Relaxed structures from a DFT study of the aqueous cleavage of the Ge-Ge bond of GeH2-Ge on an edge of a ten-atom cage cut from germanium and capped with H, as on a (100) face (a cluster model of germanium) by F⁻; 3 further explicit waters

They can include metastable forms and fragments. Learned potentials proposed many of the starting structures.

The reactants' complex (1 F, 10 Ge, 22 H and 3 O atoms, charge -1, singlet), relaxed in B3LYP-D4 in a continuum of water:
36
pbc="F F F"
Ge 1.636 -2.955 1.515
Ge -0.417 -2.255 0.392
Ge -1.452 -0.5 1.736
Ge 0.037 1.429 1.877
Ge 2.09 0.719 2.994
Ge 3.16 -1.055 1.701
Ge 3.69 -0.215 -0.53
Ge 1.641 0.489 -1.658
Ge 0.165 -1.446 -1.836
Ge 0.608 2.266 -0.343
F -3.395 1.208 -1.897
O -3.478 2.707 0.213
O -3.977 -1.264 -1.383
O -1.668 1.628 -3.779
H 1.311 -3.513 2.924
H 2.315 -4.104 0.727
H -1.385 -3.463 0.275
H -1.713 -1.045 3.164
H -2.831 -0.098 1.163
H -0.644 2.554 2.703
H 1.771 0.216 4.425
H 3.058 1.918 3.15
H 4.467 -1.502 2.412
H 4.404 -1.315 -1.355
H 4.679 0.974 -0.425
H 1.981 1.018 -3.078
H 0.9 -2.574 -2.606
H -1.101 -1.107 -2.655
H -0.636 2.837 -1.06
H 1.614 3.438 -0.198
H -2.952 2.235 0.876
H -3.435 2.125 -0.597
H -3.742 -0.313 -1.574
H -3.428 -1.5 -0.621
H -0.95 1.001 -3.608
H -2.325 1.459 -3.044

The products' complex (1 F, 10 Ge, 22 H and 3 O atoms, charge -1, singlet), relaxed in B3LYP-D4 in a continuum of water:
36
pbc="F F F"
Ge 1.816 -2.487 -1.836
Ge -0.307 -1.515 -2.54
Ge -2.011 -1.781 -0.813
Ge -1.36 -1.011 1.415
Ge 0.814 -1.986 1.937
Ge 2.497 -1.44 0.259
Ge 2.893 0.942 -0.105
Ge 1.381 2.141 -1.605
Ge 0.096 0.8 -3.192
Ge -1.409 1.406 1.707
F -0.645 0.952 3.705
O -4.773 1.143 -0.073
O 1.892 1.374 3.95
O -2.219 1.934 0.019
H 2.885 -2.269 -2.936
H 1.677 -4.018 -1.641
H -0.811 -2.258 -3.809
H -3.321 -1.107 -1.294
H -2.329 -3.298 -0.721
H -2.387 -1.617 2.413
H 1.297 -1.586 3.35
H 0.675 -3.531 1.945
H 3.855 -2.044 0.715
H 2.942 1.702 1.246
H 4.319 1.07 -0.702
H 2.252 3.127 -2.427
H -1.248 1.522 -3.471
H 0.87 0.788 -4.535
H -2.554 2.059 2.5
H -0.105 2.206 1.559
H -3.813 1.422 -0.064
H -4.743 0.211 -0.336
H 2.251 1.329 3.051
H 0.913 1.201 3.84
H 0.418 3.015 -0.775
H -1.71 1.605 -0.736

An intermediate (1 F, 10 Ge, 22 H and 3 O atoms, charge -1, singlet), relaxed in B3LYP-D4 in a continuum of water:
36
pbc="F F F"
Ge -3.885 -0.363 -0.648
Ge -2.378 1.547 -0.847
Ge -1.765 2.31 1.391
Ge -0.771 0.504 2.699
Ge -2.292 -1.402 2.808
Ge -2.708 -2.149 0.524
Ge -0.494 -2.565 -0.468
Ge 0.352 -1.437 -2.52
Ge -0.375 0.919 -2.134
Ge 1.408 -0.07 1.759
F 2.453 1.357 2.306
O 3.752 -1.193 -2.505
O 4.573 2.04 0.623
O 3.55 1.505 -1.911
H -4.306 -0.844 -2.062
H -5.196 0.019 0.087
H -3.143 2.719 -1.529
H -0.767 3.494 1.305
H -2.999 2.828 2.174
H -0.411 1.003 4.124
H -1.652 -2.524 3.663
H -3.565 -0.934 3.559
H -3.591 -3.428 0.559
H -0.406 -4.118 -0.628
H 0.461 -2.324 0.752
H -0.939 -1.8 -3.386
H 0.755 1.791 -1.492
H -0.575 1.619 -3.52
H 1.621 -0.006 0.241
H 2.184 -1.239 2.398
H 4.03 -1.704 -1.729
H 2.788 -1.396 -2.6
H 3.845 1.814 1.233
H 4.212 1.844 -0.272
H 2.588 1.637 -1.845
H 3.649 0.542 -2.11

An intermediate (1 F, 10 Ge, 22 H and 3 O atoms, charge -1, singlet), relaxed in B3LYP-D4 in a continuum of water:
36
pbc="F F F"
Ge 1.301 -2.471 -2.325
Ge -0.68 -1.263 -3.08
Ge -2.317 -1.087 -1.266
Ge -1.494 -0.76 1.021
Ge 0.674 -1.819 1.386
Ge 2.208 -1.241 -0.419
Ge 2.371 1.166 -0.883
Ge 0.406 2.389 -1.83
Ge 0.093 0.938 -3.823
Ge -1.437 1.531 1.867
F -0.59 1.062 3.559
O 2.124 1.394 3.269
O -0.976 -1.257 4.912
O -2.401 2.441 -0.066
H 2.32 -2.549 -3.493
H 0.99 -3.936 -1.921
H -1.392 -2.079 -4.2
H -3.345 0.032 -1.59
H -3.148 -2.398 -1.209
H -2.531 -1.44 1.957
H 1.22 -1.475 2.791
H 0.441 -3.354 1.376
H 3.607 -1.818 -0.051
H 2.798 1.788 0.491
H 3.695 1.272 -1.709
H 1.317 3.482 -2.56
H -1.008 1.491 -4.782
H 1.291 0.638 -4.783
H -2.684 2.122 2.54
H -0.332 2.525 1.502
H 1.16 1.253 3.378
H 2.26 1.411 2.308
H -0.848 -0.423 4.41
H -0.453 -1.907 4.418
H -1.622 2.507 -0.691
H -3.02 1.834 -0.505

A reactant or product on its own (10 Ge and 16 H atoms, singlet), relaxed in B3LYP-D4 in a continuum of water:
26
pbc="F F F"
Ge -1.566 -1.722 1.579
Ge -0.397 -2.368 -0.465
Ge -1.221 -1.02 -2.326
Ge -0.829 1.345 -1.867
Ge -1.996 1.979 0.18
Ge -1.174 0.641 2.05
Ge 1.222 1.018 2.327
Ge 2.399 0.383 0.285
Ge 1.996 -1.979 -0.183
Ge 1.566 1.723 -1.577
H -3.085 -1.989 1.428
H -1.077 -2.589 2.766
H -0.651 -3.872 -0.757
H -2.734 -1.277 -2.541
H -0.509 -1.432 -3.639
H -1.352 2.201 -3.052
H -3.522 1.771 0.009
H -1.782 3.486 0.47
H -1.921 1.045 3.35
H 1.754 0.193 3.526
H 1.493 2.508 2.656
H 3.922 0.628 0.463
H 2.546 -2.853 0.972
H 2.758 -2.403 -1.464
H 1.837 3.226 -1.313
H 2.324 1.357 -2.878

A reactant or product on its own (1 F, 10 Ge and 17 H atoms, singlet), relaxed in B3LYP-D4 in a continuum of water:
28
pbc="F F F"
F -2.985 1.394 -2.882
Ge -1.349 0.655 -2.538
Ge -0.218 2.315 -1.156
Ge 2.169 1.84 -0.971
Ge 2.467 -0.285 0.184
Ge 1.332 -1.996 -1.145
Ge -0.518 -3.052 0.044
Ge -2.038 -1.543 1.218
Ge -0.876 0.328 2.281
Ge -1.264 2.396 1.046
Ge 1.515 -0.139 2.424
H -1.734 -0.682 -1.889
H -0.793 0.444 -3.962
H -0.442 3.653 -1.907
H 2.804 1.795 -2.381
H 2.833 3.008 -0.202
H 3.978 -0.623 0.27
H 2.34 -3.093 -1.571
H 0.826 -1.347 -2.456
H 0.101 -3.996 1.105
H -1.32 -3.953 -0.929
H -3.132 -1.017 0.262
H -2.767 -2.367 2.31
H -1.448 0.507 3.713
H -2.784 2.651 0.896
H -0.675 3.6 1.822
H 1.747 -1.467 3.186
H 2.231 0.974 3.229
